DFT results

When the reaction O-H* + SiMe3(OEt) → O-SiMe3* + EtOH (first ligand exchange) on hydroxylated α-cristobalite SiO₂(101) with 4.9 single silanols per nm² (surface cell area 1.63 nm²) is calculated with ωB97M-V//r²SCAN+rVV10 with a CCSD(T) cluster correction (remark: r2SCAN+rVV10 missed its lab check on barriers), the forward reaction barrier from the adsorbed state is 1.30 eV, the saddle-point energy relative to the separated reactants is 0.42 eV, the E_a,rev (from adsorbed products) is 1.76 eV and the effective energy barrier including the desorption step (largest climb from any state to any later state) is 1.30 eV. We ran r²SCAN+rVV10 on the reaction CH(CH3)2* → H* + C3H6(g) (β-hydride elimination; the group's β H atom goes to a surface Si atom that is two bonds from its site) at the two atoms of one dimer (Si-CH(CH3)2 and Si-H) on otherwise clean Si(001)-2×1 (2.36 nm² cell) (remark: not checked against measurements; a state with two lone dangling bonds may have a lower, spin-polarized form) and found that its forward activation energy is 1.77 eV, its E_a,rev (from adsorbed products) is 0.74 eV and its effective energy barrier including the desorption step (largest climb from any state to any later state) is 1.79 eV. When the reaction O-H* + HfI4 → O-HfI3* + HI (first ligand exchange) on hydroxylated monoclinic-phase HfO₂ (-111), OH site density 2.3 per nm² terminal plus 2.3 per nm² bridging (surface cell area 1.31 nm²) is calculated with HSE06-D3(BJ)//r²SCAN+rVV10 (remark: r2SCAN+rVV10 missed its lab check on barriers; a higher saddle may lie on the way; a lower path may exist; other bonds change too), the forward reaction barrier from the adsorbed state is 1.34 eV and the effective energy barrier including the desorption step (largest climb from any state to any later state) is 1.63 eV. We ran rev-vdW-DF2 on r²SCAN+rVV10 geometries on the reaction Si-O + H2O → Si-OH + H-O of one molecule with one Si-O bond in amorphous La₂Si₂O₇ network (reaction at Si in 4-fold O coordination, cleaving a representative 1.6 Å bond to O that is linked to 1 Si and 2 La at 124° and 134° to the cleaved bond) (remark: barely checked against measurements; a learned potential made the glass; other bonds change too; probably about 0.2 eV too low, to judge by coupled cluster on molecules; the search is unsure in glasses with a metal; the highest of 3 saddles; includes the molecule's move from another atom, where it may react more easily; a higher saddle may lie on the way) and found that its activation energy relative to the molecule's lowest-energy state next to the bond is 1.49 eV. We ran HSE06-D3(BJ)//r²SCAN+rVV10 on the etch step (*N)SiF3 + H2O(g) → *NH + SiF3(OH)(g) (H2O breaking the last Si-N back bond; once the site has reacted with 2 HF; the site also has a dative bond) on Si₃N₄(0001) (β phase) covered by NH₂ at 6.0 per nm² and NH at 6.0 per nm² (surface unit cell of 1.50 nm²) (remark: r2SCAN+rVV10 missed its lab check on barriers; the reference surface relaxed to a lower form) and found that its intrinsic barrier from the adsorbed state is 1.18 eV, its transition-state energy vs. reactants at infinite separation is 0.66 eV and its reverse activation barrier relative to the adsorbed products is 1.63 eV. We ran r²SCAN+rVV10 on the reaction HfCl4 → HfCl3* + Cl* (dissociative adsorption) on bare Co(0001) (0.84 nm² cell) (remark: this method missed its lab check on barriers) and found that its forward reaction barrier from the adsorbed state is 0.13 eV, its saddle-point energy relative to the separated reactants is -2.07 eV, its E_a,rev is 0.17 eV and its E_a,overall (largest energy increase from any state to a later one) is 0.13 eV. We ran ωB97M-V//r²SCAN+rVV10 on the reaction SiH3CH3(g) → SiH2CH3* + H* (dissociative adsorption) at the two atoms of one dimer (bare Ge and bare Ge) on otherwise H-covered Si(001)-2×1 (2.36 nm² cell) (remark: r2SCAN+rVV10 missed its lab check on barriers) and found that its forward reaction barrier from the adsorbed state is 0.68 eV, its saddle-point energy relative to the separated reactants is 0.15 eV, its E_a,rev is 2.15 eV and its E_a,overall (largest energy increase from any state to a later one) is 0.68 eV. We ran r²SCAN+rVV10 on the reaction O-H* + Hf(NO3)4 → O-Hf(NO3)3* + HNO3 on OH-terminated amorphous TiO₂ (4.1 OH nm⁻²) (1.46 nm² surface unit cell) (remark: this method missed its lab check on barriers; one patch of a glass that a learned potential made) and found that its transition-state energy relative to the adsorbed state is 0.81 eV and its E_TS − E(separated reactants) is -1.02 eV.